W substituting for Cu at the Σ5 (210)[001] symmetric tilt grain boundary in fcc Cu, one W atom per 0.14 nm² of boundary, pulled along its normal at 0 K with the lateral lattice held, 30-site bicrystal 3.6 Å across at its narrowest with boundaries 12 Å apart by r²SCAN (remark: not checked against measurements; usually a few % past an instability) -> ideal tensile strength (maximum normal stress) 22.1 GPa
GaAs [F-43m], ordered alloy with Se on 1 of 8 As sites, neutral Ga8As7Se cell of symmetry F-43m, in tension along [111], other stresses relaxed by r²SCAN (remark: not checked against measurements; earlier instabilities weren't tested) -> tensile σ_ideal (first true-stress peak) 10.1 GPa, nominal tensile strain at the stress maximum 13.8 %, ideal tensile strength change (σ_alloy − σ_host)/σ_host -23.4 %